Ga₆Ir₅Ni in #10; r²SCAN; states at the Fermi level per eV per atom of its element (Ni 3d): 0.47; states at the Fermi level per eV per atom of its element (Ir 5d): 0.36; states at the Fermi level per eV per atom of its element (Ga 4s): 0.044; states at the Fermi level per eV per atom of its element (Ga 4p): 0.11
CoCu₇Sr₂Ba₆O₂₄ in #25; r²SCAN; states at the Fermi level per eV per atom of its element (Ba 5d): 0.020; states at the Fermi level per eV per atom of its element (Sr 4d): 0.020; states at the Fermi level per eV per atom of its element (Cu 3d): 0.27; states at the Fermi level per eV per atom of its element (Co 3d): 0.22; states at the Fermi level per eV per atom of its element (O 2p): 0.47
RhNiYLa in #38; r²SCAN; states at the Fermi level per eV per atom of its element (La 5d): 0.63; states at the Fermi level per eV per atom of its element (La 4f): 0.076; states at the Fermi level per eV per atom of its element (Y 4d): 0.61; states at the Fermi level per eV per atom of its element (Ni 3d): 0.24; states at the Fermi level per eV per atom of its element (Rh 4d): 0.24
AlGa₈ in #2; r²SCAN; states at the Fermi level per eV per atom of its element (Ga 4s): 0.087; states at the Fermi level per eV per atom of its element (Ga 4p): 0.25; states at the Fermi level per eV per atom of its element (Al 3p): 0.19
MnV3S8 in P63mc; r²SCAN; states at the Fermi level per eV per atom of its element (Mn 3d): 0.055; states at the Fermi level per eV per atom of its element (V 3d): 0.24; states at the Fermi level per eV per atom of its element (S 3p): 0.080
CuNi₂Y in #166; r²SCAN; states at the Fermi level per eV per atom of its element (Y 4d): 0.54; states at the Fermi level per eV per atom of its element (Ni 3d): 0.39; states at the Fermi level per eV per atom of its element (Cu 3d): 0.15
VTaS₄ in #10; r2SCAN+rVV10; states at the Fermi level per eV per atom of its element (Ta 5d): 0.31; states at the Fermi level per eV per atom of its element (V 3d): 0.88; states at the Fermi level per eV per atom of its element (S 3p): 0.14
In (indium metal) in #69; r²SCAN; states at the Fermi level per eV per atom of its element (In 5s): 0.10; states at the Fermi level per eV per atom of its element (In 5p): 0.34
Nb2Mn3Fe in C2; r²SCAN; states at the Fermi level per eV per atom of its element (Nb 4d): 0.85; states at the Fermi level per eV per atom of its element (Mn 3d): 0.65; states at the Fermi level per eV per atom of its element (Fe 3d): 0.75
AuFeSrP in #129; r²SCAN; states at the Fermi level per eV per atom of its element (Sr 4d): 0.31; states at the Fermi level per eV per atom of its element (Fe 3d): 0.52; states at the Fermi level per eV per atom of its element (Au 5d): 0.042; states at the Fermi level per eV per atom of its element (P 3p): 0.080
PtSr₃O₆ in #148; r²SCAN; states at the Fermi level per eV per atom of its element (Sr 4d): 0.13; states at the Fermi level per eV per atom of its element (Pt 5d): 2.10; states at the Fermi level per eV per atom of its element (O 2p): 0.57
GaPd₇Te₂ in #139; r²SCAN; states at the Fermi level per eV per atom of its element (Pd 4d): 0.39; states at the Fermi level per eV per atom of its element (Ga 4s): 0.009; states at the Fermi level per eV per atom of its element (Ga 4p): 0.13; states at the Fermi level per eV per atom of its element (Te 5s): 0.034; states at the Fermi level per eV per atom of its element (Te 5p): 0.67
Nb₂Se₃S in #187; r2SCAN+rVV10; states at the Fermi level per eV per atom of its element (Nb 4d): 0.74; states at the Fermi level per eV per atom of its element (Se 4p): 0.079; states at the Fermi level per eV per atom of its element (S 3p): 0.17
BaSr2Ca6 in P42/mnm; r²SCAN; states at the Fermi level per eV per atom of its element (Ba 5d): 1.53; states at the Fermi level per eV per atom of its element (Sr 4d): 1.18; states at the Fermi level per eV per atom of its element (Ca 3d): 0.74
Y6CuSb2 in P-62m; r2SCAN+rVV10; states at the Fermi level per eV per atom of its element (Y 4d): 0.79; states at the Fermi level per eV per atom of its element (Cu 3d): 0.14; states at the Fermi level per eV per atom of its element (Sb 5s): 0.014; states at the Fermi level per eV per atom of its element (Sb 5p): 0.11
In₂AuLa₈ in #12; r²SCAN; states at the Fermi level per eV per atom of its element (La 5d): 0.83; states at the Fermi level per eV per atom of its element (La 4f): 0.10; states at the Fermi level per eV per atom of its element (Au 5d): 0.090; states at the Fermi level per eV per atom of its element (In 5s): 0.014; states at the Fermi level per eV per atom of its element (In 5p): 0.20